DFT results

r2SCAN meta-GGA run on ordered CsCuTe0.25Se0.75 (Cm) finished: calculated Eg = 1.80 eV
rVV10 run on Hf3 S1 Se2 Te3 (P3m1) finished: E_f = -1.07 eV/atom
PET-OMat-S (machine-learned potential) run on ordered Rb0.5Cs0.25K0.25AgSe (C2/m) finished: GH = 14.36 GPa, VRH Young's modulus = 36.46 GPa, Voigt-Reuss-Hill Poisson ratio ν_VRH = 0.270, longitudinal sound velocity vl (polycrystalline) = 3.070 km/s, speed of sound (shear waves, polycrystal) = 1.724 km/s, θD from elastic constants = 181.4 K
SevenNet-0 (machine-learned potential) run on ordered Cs0.25Rb0.25K0.5I (P2/m), at 2 GPa finished: average volume per atom = 44.3 Å3/atom